Computed values

Calculations on a C atom (bonded to 2 H, C and Al, and to Si of the surface) of intact adsorbed AlEt3 on adsorbate-free β-Si3N4(0001) (0.67 nm⁻² coverage) with r2SCAN+rVV10 (remark: the surface is metastable, as it has a lower form; at best metastable, as a reacted form is lower) yield a C-H bond length (min) of 1.10 angstrom, a longest C–H bond length of 1.11 angstrom, a r(C-C) of 1.53 angstrom, a C–Al bond length of 2.29 angstrom, a d(C–Si_surf) of 1.90 angstrom and a Δz above the uppermost heavy atom of the adsorbate-free surface of 1.4 angstrom.